Simulation summary

DFT (r2SCAN) predicts that near-interfacial V_O defect with one N atom added, a-SiO2 on a-InGaZnO4 (depth in a-InGaZnO4 = 6.4 Å, relative to interface 1) (remark: one site in one model; shallow levels aren't counted; includes a wider rearrangement of the stack) has a q(EF = E_VBM), a-InGaZnO4 of 4 e and a q at EF = E_CBM of amorphous InGaZnO4 of -1 e.

TASK gives an O-vacancy defect with NH added, near the a-Al2O3/a-InGaZnO4 heterointerface (depth in a-InGaZnO4 = 6.4 Å, relative to interface 1) (remark: one site in one model; shallow levels aren't counted; the passivant doesn't stay bonded at the defect; includes a wider rearrangement of the stack) a q(EF = E_VBM), a-InGaZnO4 of 4 e and a q at EF = E_CBM of amorphous InGaZnO4 of 0.00 e.